PBEsol+U+V run on caesium chromium tribromide in C2/c, element: Cr finished: average Hubbard interaction ⟨U⟩ by the linear-response (LR) method = 5.60 eV, average metal–ligand intersite Hubbard V from linear response = 0.04 eV, d-projected weight at the valence-band maximum (VBM) within PBEsol+U+V = 30 %